{"formula": "PrZn2P2", "sg": "P-3m1", "xc": "DFT-r2SCAN", "remark": "4f moments left out", "net magnetization [μB per atom]": 0.00}
{"formula": "KAuTe", "sg": "P63/mmc", "xc": "r2SCAN+rVV10", "net magnetization [μB per atom]": 0.00}
{"formula": "tetragonal Cd2SnGeP4", "sg": "I-4, No. 82", "xc": "r2SCAN+rVV10", "net magnetization [μB per atom]": 0.00}
{"formula": "cubic ScHfRh2", "sg": "Fm-3m, No. 225", "xc": "DFT-r2SCAN", "net magnetization [μB per atom]": 0.00}
{"formula": "tetragonal ordered Cd0.75Zn0.25Te", "sg": "I-42m, No. 121", "xc": "r2SCAN+rVV10", "net magnetization [μB per atom]": 0.00}
{"formula": "SrLuCuS3", "sg": "Cmcm", "xc": "DFT-r2SCAN", "net magnetization [μB per atom]": 0.00}
{"formula": "MgBeSn2P4", "sg": "I-4", "xc": "HSE06+D3", "net magnetization [μB per atom]": 0.00}
{"formula": "hexagonal Mg2Ni3Zn", "sg": "P63/mmc, No. 194", "xc": "DFT-r2SCAN", "net magnetization [μB per atom]": 0.00}